DFT results

Within LAK ΔSCF on r²SCAN geometries, an O atom (neighbours Ga at 1.83 Å (which has 4 O), Zn at 1.96 Å (4 O), In at 2.13 Å (6 O)) in amorphous InGaZnO4 (cooled at 270 K/ps) (defect-free, quenched sample 1) (remark: not checked against measurements; a learned potential made the glass) is found to have an O 1s core-level binding energy shift relative to the O average in the defect-free film of -0.03 eV.